First-principles data

The reaction O-[C5H13O2Si]* + MoO2Cl2 → O-MoO2Cl* + [C5H13O2Si]Cl at a full inhibitor layer of trimethoxy(propyl)silane (bound by Si(nPr)(OMe)3 + H* → SiC5H13O2* + CH4O; 0.7 per nm²) on methylated amorphous SiO2 as a model for SiOCH, with 2.8 Si–CH3 nm⁻² and 1.4 OH nm⁻² (in-plane cell area 1.45 nm², pressure of the gas 10 Pa) was studied in transition-state theory on ωB97M-V//r²SCAN+rVV10 (remark: not checked against measurements; one patch of a glass that a learned potential made; the slab may have a lower form; with estimated vibrations), where its decadic logarithm of the rate coefficient in s⁻¹ for reaction out of the adsorbed state at 400 °C equals 3.3.